Cu (Fm-3m), Mn_Cu-N_i pair, separated by 3.09 Å, 3 host atoms adjacent to both, 6 Cu around N, 108-site supercell
functional: r²SCAN
d_min(N-Cu): 1.92 Å